Simulation summary

Crystal  Space group  System  Theory  Remark  Spacing of the Ti-Ti neighbours stretched most by the load at 12.5% strain in tension [Å]  Spacing of the Ti-Ti neighbours stretched most by the load at 15% strain in tension [Å]  Spacing of the Ti-Ti neighbours stretched most by the load at 17.5% strain in tension [Å]  Spacing of the Ti-Ti neighbours stretched most by the load at 20% strain in tension [Å]  Spacing of the Ti-Ti neighbours stretched most by the load at 22.5% strain in tension [Å]  Spacing of the Ti-Ti neighbours stretched most by the load at 25% strain in tension [Å]
titanium  P6₃/mmc, hexagonal  under uniaxial tension along [0001], all other stress components relaxed  r²SCAN  in r2SCAN the structure is unstable, or nearly so, even before it's strained  3.083  3.124  3.167  3.211  3.256  3.304